Calculated properties

When a neutral N vacancy (site 3 of 4) in ScIn6GaN8 (C2/m) (32-atom cell, from the pure elements) is calculated with BEEF-vdW (remark: doubtful: it includes the strain energy of another functional's geometry), the E_f is 1.7 eV.
When Ta substituting for Ti in Ti8Co2PdSb4 (C2) (1 in 16) is calculated with vdW-DF3-opt2 (remark: doubtful: it includes the strain energy of another functional's geometry), the ΔE_sub is 0.7 eV.
When the Cu₂ScCaGe₂ (112̄0) surface (No. 164) (8.4 Å film) is calculated with PBEsol, the specific surface energy is 1.4 J m⁻².
We ran PBEsol on the (010) surface of SnGeTe2 (Cm) (6.4 Å film) and found that its computed band gap is 0.3 eV.